Computed values

PET-OMAD-S (machine-learned potential) gives CsHgLiSe2 (space group I-4m2, tetragonal) a bulk modulus of 23 GPa.